First-principles data

* bare zinc-blende ZnS(110), Mo atom (bonded to 2 O and 2 Cl, and to S of the surface) of intact adsorbed MoO2Cl2, coverage 0.82 per nm²: r2SCAN+rVV10 bond length Mo-O 1.71 Å, shortest bond length Mo-Cl 2.27 Å, longest bond length Mo-Cl 2.31 Å, bond length Mo-S (to the surface) 2.67 Å, height above the adsorbate-free surface's top heavy atom 1.8 Å